Formula, Case, Theory, Remark, IR intensity per cell from the dynamic dipole normal to the surface [km/mol]
α-cristobalite SiO2(101) surface with 4.9 single silanol groups per nm², "band of the O-H stretch of hydrogen-bonded OH bonded to Si (the 3rd highest in wavenumber of 3 such; one mode per cell) at the reacting site after the step O-H* + Si(nPr)(OMe)3 → O-Si(nPr)(OMe)2* + MeOH, supercell cross-section 1.6 nm²", r2SCAN+rVV10, not checked against measurements; the product may have lower forms, 250